Calculated properties

| Formula | Symmetry | System | Theory | Remark | Surface energy σ [J/m2] |
|---|---|---|---|---|---|
| Pt5Al | P4/mmm | (110) surface, 7.9 Å film | HSE06 | doubtful: it includes the strain energy of another functional's geometry | 1.84 |
| Ba2AgAuAs2 | P-6m2, #187 | (11-20) facet, t_film = 4.5 Å | r²SCAN | - | 0.70 |